Calculated properties

[a mean-field microkinetic model on rev-vdW-DF2 (worse than guessing on published processes)] thermal ALD of Pt on Pt(111) from Pt(CH3)3Cp, then CH3CH(CH3)OH, doses: 10 Pa for 2 s then 100 Pa for 10 s, with 5 s purges (remark: this model missed its lab check; the precursor already loosens a ligand as it lands; the model has no sink for the precursor's carbon, so any that stays limits growth; no growth of Pt, with solid C favoured; that may be false, as this functional puts deposition too far uphill): net Pt deposition per ALD cycle at 100 °C = 0.0071 atoms/nm², net Pt deposition per ALD cycle at 200 °C = 0.00 atoms/nm², net Pt deposition per ALD cycle at 300 °C = 0.00 atoms/nm², net Pt deposition per ALD cycle at 400 °C = 0.00 atoms/nm²